Computed values

[r²SCAN] Ga3AlP2Sb2 [Pm], neutral vacant Ga site (VGa) (site 1 of 3), 32-atom cell: avg. 1NN radial relaxation around the defect (+ outward, − inward) = -0.288 angstrom, largest displacement of a host atom = 0.416 angstrom
[r²SCAN] Sc3Se [Pnma], neutral vacant Se site (VSe), 32-atom cell: avg. 1NN radial relaxation around the defect (+ outward, − inward) = -0.075 angstrom, largest displacement of a host atom = 0.172 angstrom
[r²SCAN] Pb3Cd3S5Se [P1], neutral vacant Cd site (VCd) (site 2 of 3), 24-atom cell: avg. 1NN radial relaxation around the defect (+ outward, − inward) = 0.184 angstrom, largest displacement of a host atom = 0.326 angstrom
[r²SCAN] Sc4Ga2CN [P-3m1], neutral vacant Sc site (VSc) (next to 3 C), 32-atom cell: avg. 1NN radial relaxation around the defect (+ outward, − inward) = 0.160 angstrom, largest displacement of a host atom = 0.276 angstrom
[r²SCAN] Ba4Ag3Cu [Pmm2], neutral vacant Ba site (VBa) (next to 7 Ag), 32-atom cell: avg. 1NN radial relaxation around the defect (+ outward, − inward) = 0.054 angstrom, largest displacement of a host atom = 0.214 angstrom
[r²SCAN] In3GaP2As2 [P-4m2], neutral P vacancy (next to 2 Ga and 2 In), 32-atom cell: avg. 1NN radial relaxation around the defect (+ outward, − inward) = -0.115 angstrom, largest displacement of a host atom = 0.696 angstrom
[r²SCAN] Hf3NbMo2N6 [R3], neutral Hf vacancy (site 1 of 3), 48-atom cell: avg. 1NN radial relaxation around the defect (+ outward, − inward) = 0.088 angstrom, largest displacement of a host atom = 0.272 angstrom
[r²SCAN] W2TiVO8 [P2/m], neutral O vacancy (next to 2 Ti and 1 W), 24-atom cell (remark: not the ground state): avg. 1NN radial relaxation around the defect (+ outward, − inward) = 0.111 angstrom, largest displacement of a host atom = 0.164 angstrom